First-principles data

| Crystal | Space group | System | Functional | Result |
|---|---|---|---|---|
| Li₂Sn₂Se₃ | C2/m | - | PBEsol | a 13.00 Å; unit-cell parameter b 4.267 Å; c-axis length 6.635 Å; mass density 4.947 g/cm^3; mean nearest-neighbour distance 2.567 Å; lattice parameter β (conventional cell) 117.0 degrees |
| CCl₂F₃I | Cmce | -2.4% uniaxial strain parallel to [001] | r2SCAN+D3(BJ) | a 6.964 Å; unit-cell parameter b 8.060 Å; c-axis length 20.83 Å; mass density 3.032 g/cm^3; mean nearest-neighbour distance 1.783 Å; shortest F nearest-neighbour distance 1.311 Å |